Calculated properties

Ni3PdB2 (Pm) | hybrid DFT (HSE06) (remark: doubtful: it includes the strain energy of another functional's geometry) | alloy formation enthalpy from the Pnnm parent compounds Pd2B and Ni2B: 55.37 meV atom⁻¹
Ni5Pd3B4 (Cm) | optB88-vdW (remark: doubtful: it includes the strain energy of another functional's geometry) | alloy formation enthalpy from the Pnnm parent compounds Pd2B and Ni2B: 74.22 meV atom⁻¹